At the LDA level, the (010) facet of In2SbBi (P21/m) (7.2 Å film) (remark: doubtful) shows a DOS near E_F (about ±0.2 eV) of 0.517 states/eV per atom.
At the PBEsol level, Co5Fe (P2/m) shows an a-axis length of 4.261 Å, a cell length b of 2.466 Å, a unit-cell parameter c of 6.035 Å, a volumetric mass density of 9.180 g/cm³, an average nearest-neighbor distance of 2.446 Å and a lattice parameter β (conventional cell) of 90.10 deg.
Experimentally, CdTe (F-43m) has a formation enthalpy of -92.5 kJ/mol, or -0.479 eV/atom (single crystal, 298 K). At the PBE level, zinc-blende CdTe (F-43m) shows a heat of formation of -0.46 eV atom⁻¹.
According to LDA, V2Mn2O7 (C2/m) has a heat of formation of -2.24 eV atom⁻¹.